Simulation summary

| Crystal | Symmetry | System | Theory | Remark | Result |
|---|---|---|---|---|---|
| InGaZnO4 | P2/m | Ir on Ga's site, with its cations ordered, net spin 1 μB at charge +1 and 2 μB at charge 0 | HISS | this method missed its lab check | E(+1/0) - E_VBM 2.59 eV; E_CBM - E(+1/0) 1.46 eV |
| α-cristobalite SiO2(101) surface with 2.4 OSi(CH3)3 and 2.4 OH groups per nm² | - | F atom (in C2HF3O2; bonded to C; one of 3 alike) of reacted CF3COOH (turned into C3H4F3O2 (with CH3 from the slab, on Si)), θ = 0.61 nm⁻² | HSE06 ΔSCF on r²SCAN+rVV10 geometries | not checked against measurements; one of several forms of this termination; other products may be lower | F 1s XPS chemical shift referenced to the F atom bonded to C in the free CF3COOH molecule -1.59 eV |